Computed values

We ran HSE12s on the neutral lanthanum vacancy (next to 5 Ga and 2 Sn) in La₄Ga₃Sn (#25) (32-atom host supercell) and found that its mean density of states in a window of roughly ±0.4 eV centred on EF is 0.746 states/eV per atom.
When the (110) facet of Sc₂ZrPd (#123) (thickness t = 7.0 Å) is calculated with DFT (PBEsol), the mean density of states in a window of roughly ±0.2 eV centred on EF is 1.194 states/eV per atom.
We ran HSE06 hybrid DFT on the (010) surface of HfRuSi (Pnma) (8.1 Å film) and found that its computed band-gap energy is 0.00 eV.
We ran DFT (PBEsol) on Ba₂TaNbO₆ (#225) (remark: doubtful: two programs disagree under PBEsol) and found that its refractive index at 589 nm is 1.169, its extinction coefficient at 589 nm is 0.358 and its extinction coefficient at 193 nm is 1.125.
When a neutral Li interstitial in Sc2CrSbO8 (Cmmm) (24-atom cell, from the pure elements) is calculated with r2SCAN meta-GGA, the E_form is -3.31 eV.
When a nanosheet of nickel dioxide (NiO₂) (#186) (1-layer) is calculated with r2SCAN+rVV10, the VBM depth below vacuum is 8.77 eV.
When cobalt monoboride (CoB) (#141) is calculated with HSE06 hybrid DFT, the computed band-gap energy is 0.00 eV. When CoB (Pnma) is measured, the band gap is 0 eV (a metal, no gap).
When the (110) facet of NbCo₃Al₂ (#123) (thickness t = 7.8 Å) is calculated with v2-sregTM, the mean density of states in a window of roughly ±0.2 eV centred on EF is 0.931 states/eV per atom.
When Ba₉Ga₄ (#87) is calculated with MACE-MPA-0 (machine-learned potential), the C11 is 20.76 GPa, the C12 is 12.66 GPa, the C13 is 12.53 GPa, the C33 is 26.07 GPa and the C44 is 9.46 GPa.
We ran HSE06 hybrid DFT on a neutral Ga vacancy (site 4 of 6) in InGa6AlP8 (P1) (32-atom cell) and found that its computed widest band gap in the vicinity of the Fermi level is 0.765 eV and its computed gap between the highest occupied and lowest unoccupied levels is 0.000 eV.
We ran MACE-MPA-0 (machine-learned potential) on Li₄TaNbV₂S₈ (#44) and found that its B0 is 64 GPa.
We ran DFT (PBEsol) on the (112̄0) facet of La₂CoRhO₆ (#148) (thickness t = 11.2 Å) and found that its net magnetic moment μ is 0.30 μ_B/atom.
We ran r2SCAN meta-GGA on bismuth on the scandium site (4-fold site) in Sc₅Co₂Te (#69) (substituted fraction x = 1/20) and found that its substitutional energy is -0.43 eV.
We ran DFT-LDA on the (112̄0) facet of SrAl (#166) (thickness t = 8.9 Å) (remark: doubtful: it includes the strain energy of another functional's geometry) and found that its specific surface energy is 0.74 J m⁻².
We ran r2SCAN+SOC on a neutral Hf-on-Ti antisite (3-fold site) in HfTi3C2 (P63/mmc) (48-atom cell, from the pure elements) (remark: doubtful: it includes the strain energy of another functional's geometry) and found that its E_form is 0.14 eV.
When bismuth on the tin site in MnSn₂SbO₈ (#65) (substituted fraction x = 1/4) is calculated with DFT (PBEsol), the mean density of states in a window of roughly ±0.4 eV centred on EF is 0.148 states/eV per atom, the spin polarization near the Fermi level is 42.09 %, the M_tot per cell is 6.989 μ_B and the maximum local spin moment is 3.131 μ_B.
When the neutral tin vacancy (site 1 of 3) in Ca₂AgZn₃Sn₄ (#115) (30-atom supercell, referenced to the pure elements) is calculated with r2SCAN meta-GGA (remark: doubtful: a label or description may not fit the structure that was computed), the E_form is 0.43 eV.
We ran DFT (PBEsol) on a neutral C interstitial in Sc5CSe4 (I4/m) (30-atom cell, from the pure elements) and found that its E_form is -0.48 eV.
When a nanosheet of Tl₂ZrBr₆ (#148) (1-layer) is calculated with r2SCAN+rVV10, the E_f is -1.48 eV atom⁻¹.
When Pt₃Pd₄Au (#12) is calculated with HSE06 hybrid DFT, the mean density of states in a window of roughly ±0.4 eV centred on EF is 1.095 states/eV per atom.
We ran HSE06 hybrid DFT on NbRh₂Zn (#139) and found that its mean density of states in a window of roughly ±0.2 eV centred on EF is 0.290 states/eV per atom and its ⟨vF⟩ is 7.062 10⁵ m/s.
When neutral vanadium on the molybdenum site in VMoMn₄ (#216) (24-atom supercell, referenced to the pure elements) is calculated with r2SCAN+rVV10 (remark: doubtful: it includes the strain energy of another functional's geometry), the E_form is -0.12 eV.
When the neutral platinum vacancy in LaPt₂Al₃ (#191) (36-atom host supercell) is calculated with HSE06 hybrid DFT, the mean density of states in a window of roughly ±0.4 eV centred on EF is 0.419 states/eV per atom.
We ran vdW-DF2 on CaLa₂Ag₆ (#191) and found that its mean density of states in a window of roughly ±0.4 eV centred on EF is 0.712 states/eV per atom.
We ran SevenNet-0 (machine-learned potential) on RhRu₃Ni₂ (#6) and found that its cell volume per atom is 13.1 Å³ per atom.
We ran PET-OMat-S (machine-learned potential) on the (010) surface of In2PSb (Cm) (6.6 Å film) and found that its specific surface energy is 0.43 J m⁻².
When CaSb (#194) is calculated with HSE06 hybrid DFT, the E_f is -1.02 eV atom⁻¹.
When a nanosheet of LaGeI (#164) (2L) is calculated with HSE06+D3(BJ), the computed band-gap energy is 0.00 eV.
We ran DFT (PBEsol) on silver on the zinc site in AuCu₄Zn₄ (#139) (substituted fraction x = 1/12) (remark: doubtful) and found that its substitutional energy is 0.35 eV.
When the neutral rubidium vacancy (site 2 of 2) in Rb₂LaBiSe₄ (#10) (32-atom supercell, referenced to the pure elements) is calculated with MACE-MPA-0 (machine-learned potential), the E_form is 2.52 eV.
When Mn₄Fe₂Pd₂Co₃Ni (#107) is calculated with DFT (PBEsol), the cell volume per atom is 12.2 Å³ per atom.
We ran MS-PBEl on RhPdAu₇ (#44) and found that its mean density of states in a window of roughly ±0.4 eV centred on EF is 0.692 states/eV per atom.